{"formula": "LuBeAlC2", "sg": "P2/m, monoclinic", "xc": "r2SCAN+rVV10", "enthalpy of formation [eV atom⁻¹]": -0.49}
{"formula": "Ba2CuSi", "sg": "P63/mmc, hexagonal", "xc": "a learned potential, which relaxed it where DFT didn't", "V (MLIP-relaxed) [Å³/atom]": 35.85, "formation energy after relaxation with a machine-learned potential only [eV atom⁻¹]": -0.274, "ΔE_hull from MLFF-only structural relaxation [meV/atom]": 28}
{"formula": "Mg2Zn3Si4As9", "sg": "C2, monoclinic", "xc": "a learned potential, at 300 K with vibrations, on a structure that the potential relaxed and DFT didn't", "vibrationally corrected equilibrium volume at 300 K (machine learning interatomic potential) [Å³/atom]": 22.29}
{"formula": "Hg2WO4", "sg": "C2/c", "xc": "r2SCAN+rVV10", "magnetization M [μ_B/atom]": 0.00}